{"compound": "CaPd₁₄Bi", "space_group": "P4/mmm", "method": "DFT-r2SCAN", "average interband dielectric loss factor ε″ over the 800–2500 nm band": 55}
{"compound": "Cs₄KCd₃F₁₂", "space_group": "Im3̄m", "method": "DFT-HSE06", "theoretical band gap in one spin channel [eV]": 6.69}
{"compound": "Ac2ONBr", "space_group": "I-4m2", "method": "r2SCAN+rVV10", "volume per atom [Å³ per atom]": 24.5}
{"compound": "C₆H₁₈I₄N₂Pb", "space_group": "P2₁/c", "method": "r2SCAN+rVV10", "number of electrons in occupied 6p states per Pb atom": 1.6, "occupied Pb 6p band center relative to the valence band maximum [eV]": -3.20, "number of electrons in occupied 2p states per C atom": 3.0, "occupied C 2p band center relative to the valence band maximum [eV]": -5.22, "number of electrons in occupied 5p states per I atom": 5.5, "occupied I 5p band center relative to the valence band maximum [eV]": -1.23}
{"compound": "Sc₂Ru₃Ga₂", "space_group": "C2/m", "method": "DFT-r2SCAN", "number of electrons in occupied 4p states per Ga atom": 2.2, "E_F-referenced center of mass of the occupied Ga 4p partial DOS [eV]": -3.54}
{"compound": "Na3Mn3USe8", "space_group": "R-3m", "method": "DFT-r2SCAN", "magnetic moment at the Mn site [μB]": 4.12, "magnetic moment at the U site [μB]": 1.57}
{"compound": "KCa₂CeBr₈", "space_group": "P2/m", "method": "r2SCAN+U", "volume per atom [Å³ per atom]": 35.9}
{"compound": "LaMgAg₂", "space_group": "Fm3̄m", "method": "DFT-r2SCAN", "number of electrons in occupied 5d states per La atom": 2.8, "E_F-referenced center of mass of the occupied La 5d partial DOS [eV]": -1.78, "number of electrons in occupied 4f states per La atom": 0.1, "E_F-referenced center of mass of the occupied La 4f partial DOS [eV]": -2.26, "number of electrons in occupied 4d states per Ag atom": 9.8, "E_F-referenced center of mass of the occupied Ag 4d partial DOS [eV]": -4.98}
{"compound": "C₁₂H₈Ag₃N₃O₇", "space_group": "P1̄", "method": "r2SCAN+rVV10", "B_0 [GPa]": 27}
{"compound": "NdHo3S6", "space_group": "P21/m", "method": "r2SCAN shifted to the HSE06 gap", "principal refractive index at 589 nm (6° from a)": 2.65, "b-axis refractive index at 589 nm": 2.68, "n (λ = 589 nm, E nearly ⊥ ab)": 2.68}
{"compound": "Sc₂Zr", "space_group": "C2/m", "method": "DFT-r2SCAN", "distance between nearest zirconium atoms [Å]": 3.10, "distance between nearest scandium atoms [Å]": 3.14, "nearest-neighbour Sc–Zr distance [Å]": 3.17}
{"compound": "CrMnFe", "space_group": "P3m1", "method": "DFT-r2SCAN", "L*": 80, "CIE a*": 0.00, "colour coordinate b*": 1, "C* value in CIELAB color space": 1}